Calculated properties

NaLuS2 (sodium lutetium sulfide) (space group R-3m), point defect S_i (q = 0), supercell size: 28 atoms
functional: PBE0@PBE
calculated widest gap near the Fermi level: 4.085 eV
calculated gap between filled and empty levels: 4.085 eV

Li2TaNbO6 (space group R3), neutral Ta vacancy, 40-atom cell
functional: mBJ
remark: doubtful
calculated widest gap near the Fermi level: 2.501 eV

LaYO3 (lanthanum yttrium oxide) (space group P3m1), point defect La_Y (q = 0), supercell size: 30 atoms
functional: LDA
calculated widest gap near the Fermi level: 3.946 eV
calculated gap between filled and empty levels: 3.946 eV

Cd1 Hg1 S1 Te1 (space group P-4m2), point defect Cl_S, 1 of 8 replaced
functional: r²SCAN
calculated widest gap near the Fermi level: 0.242 eV
calculated gap between filled and empty levels: 0.000 eV